formula & symmetry & case & functional & result \\
\hline
Zr4Sb2AsP & P-3m1 & - & LDA & DOS within ~0.4 eV of EF 0.329 states/eV per atom \\
CO₄Ti₈ & #115 & - & HSE06 & DOS within ~0.4 eV of EF 0.462 states/eV per atom \\
ordered Sn₁.₅Si₅.₅C & #156 & P on the Si site (P_Si) (site 10 of 11), 9.09% P & LDA & DOS within ~0.4 eV of EF 0.219 states/eV per atom \\
MoNbNi₁₄ & #123 & - & MS1 & DOS within ~0.4 eV of EF 0.759 states/eV per atom; degree of spin polarisation around EF -43.08 %; maximum atom-resolved spin moment 1.051 Bohr magnetons \\